Within rev-vdW-DF2, the band of the rock of CH3 bonded to C (mixed with the C-C stretch of CH3 bonded to C; the 2nd highest in wavenumber of 3 such; 2 modes per cell) at the reacting site after the step O-HfCl3* + iPrOH → O-HfCl2(OiPr)* + HCl (earlier: HfCl4 binds at O-H and loses Cl as HCl) on (101) surface of α-cristobalite SiO2 with 4.9 Q³ silanols/nm² (cell area 1.6 nm²) (remark: such values missed their lab check in r2SCAN+rVV10; the product may have lower forms) is found to have a harmonic freq. (intensity-weighted avg.) of 900 cm⁻¹.

The band of the Ge-H stretch of GeH bonded to three Ge (one mode per cell) beside the reacting site before the step SiH2Cl2(g) → SiHCl2* + H* (at two bonded surface atoms (bare Ge and bare Ge)) on Ge(110) surface with all other sites capped by H (cell area 1.4 nm²) was studied in r2SCAN+rVV10, where its harmonic normal-mode frequency equals 2020 cm⁻¹, its fundamental frequency in the Morse oscillator model equals 1939 cm⁻¹ and its ν̃_harm with H replaced by ²H equals 1438 cm⁻¹.

The band of the Si-H stretch of SiH bonded to three Si (2 modes per cell) beside the reacting site before the step SiH2Cl2(g) → SiH2Cl* + Cl* (at two bonded surface atoms (bare Si and bare Ge)) on Si(110) surface with all other sites capped by H (cell area 1.3 nm²) was studied in rev-vdW-DF2, where its harmonic freq. (intensity-weighted avg.) equals 2065 cm⁻¹.

Within PBEsol, the band of the antisymmetric stretch of H bonded to Mo and Si (mixed with the symmetric stretch of H bonded to Mo and Si; one mode per cell) at the reacting site after the step SiH2Cl* → SiH2* + Cl* (earlier: SiH2Cl2 dissociates at its bond to Cl) on clean (110) surface of molybdenum (cell area 1.1 nm²) (remark: such values missed their lab check in r2SCAN+rVV10; the product may have lower forms) is found to have a harmonic normal-mode frequency of 1020 cm⁻¹.